Simulation summary

Ru(acac)2 adsorbed on Ru(10-11), acac: acetylacetonate; RPBE//rev-vdW-DF2 (remark: the same calculation in rev-vdW-DF2 missed its lab check); formation energy relative to Ru(s), CH<sub>4</sub>(g), H<sub>2</sub>O(g) and H<sub>2</sub>(g): 13.05 eV